CsRbAuP (space group P21/m), Ba substituting for Rb, 1 in 8 by DFT-HSE06 (remark: doubtful) => substitution energy 0.14 eV
Ir5Rh3 (space group No. 65), Pt-on-Rh substitution (Pt_Rh) (next to 10 Ir and 2 Rh), 1 in every 12 substituted by DFT-PBEsol => substitution energy 0.30 eV
Zr5Te6 (space group P-3m1), Lu substituting for Zr (site 1 of 4), 1 in 15 by DFT-r2SCAN => substitution energy -0.31 eV
anatase TiO2 (space group I41/amd), Hf substituting for Ti, under -1% of biaxial strain in the (001) plane, 1 in 10 by AM05 (remark: doubtful: it includes the strain energy of another functional's geometry) => substitution energy -1.11 eV
Ca6Sn2O (space group No. 225), Pb-on-Sn substitution (Pb_Sn), 1 in every 8 substituted by r²SCAN+rVV10 => substitution energy 0.23 eV
wolframite-type ScNbO4 (space group No. 13), Au-on-Sc substitution (Au_Sc), 1 in every 4 substituted by DFT-HSE06 => substitution energy 11.65 eV
Zr2Pt9Sn (space group No. 123), Ni-on-Pt substitution (Ni_Pt) (site 2 of 4), 1 in every 18 substituted by DFT-PBEsol => substitution energy 0.68 eV
ZrGaAl2 (space group No. 139), Zn-on-Ga substitution (Zn_Ga), 1 in every 9 substituted by PET-MAD-S 1.6 (machine-learned potential) => substitution energy 0.58 eV
In4AlP3Sb2 (space group I-4m2), Te substituting for Sb, 1 in 6 by SCAN+rVV10 (remark: doubtful: it includes the strain energy of another functional's geometry) => substitution energy 0.45 eV
BaZn3Al4 (space group P4/mmm), Ga substituting for Al, 1 in 16 by PET-MAD-S 1.6 (machine-learned potential) => substitution energy -0.11 eV
rock salt ZrN, Ca-on-Zr substitution (Ca_Zr), 1 in every 27 substituted by PET-OMat-S (machine-learned potential) => substitution energy 0.92 eV
Zr3Fe2Si3 (space group No. 63), Sn-on-Si substitution (Sn_Si) (next to 2 Fe and 7 Zr), 1 in every 18 substituted by vdW-DF2 (remark: doubtful: it includes the strain energy of another functional's geometry) => substitution energy 1.32 eV
AlB2-type YB2 (space group No. 191), P-on-B substitution (P_B), 1 in every 16 substituted by DFT-r2SCAN => substitution energy -1.27 eV
211 MAX phase Nb2AlC, Ge-on-Nb substitution (Ge_Nb), 1 in every 16 substituted by DFT-HSE06 => substitution energy 4.68 eV
Mg9Si5 (space group P63/m), Cd substituting for Mg (4-fold site), 1 in 18 by r²SCAN+SOC (remark: doubtful: it includes the strain energy of another functional's geometry) => substitution energy 0.44 eV
TiMo2S3Se3 (space group No. 8), Bi-on-S substitution (Bi_S) (next to 1 Mo and 2 Ti), 1 in every 9 substituted by DFT (LDA) (remark: doubtful: it includes the strain energy of another functional's geometry) => substitution energy 2.25 eV